Computed values

Calculations on S vacancy in KNdS2 [R-3m] (in the growth that favours it most) with r2SCAN+rVV10 with HSE06 band edges (remark: further charges may be stable) yield a defect formation enthalpy with the Fermi energy at midgap of -0.38 eV.